* 4H-SiC (space group P63mc, No. 186), Se_C, 4H polytype, hexagonal (h) C site, charge +2, no free-carrier scattering, 1e20 defects/cm³: PBEsol (partly with r²SCAN force constants) + T-matrix and Boltzmann transport (remark: the same calculation in r2SCAN missed its lab check on dopants that give free carriers; the defect's scattering is probably a little low) average phonon-defect scattering rate at 2 THz due to force-constant changes only 0.070 ns⁻¹, average phonon-defect scattering rate at 3 THz due to force-constant changes only 0.37 ns⁻¹, average phonon-defect scattering rate at 4 THz due to force-constant changes only 1.3 ns⁻¹, average phonon-defect scattering rate at 6 THz due to force-constant changes only 13 ns⁻¹, average phonon-defect scattering rate at 8 THz due to force-constant changes only 120 ns⁻¹, average phonon-defect scattering rate at 12 THz due to force-constant changes only 56 ns⁻¹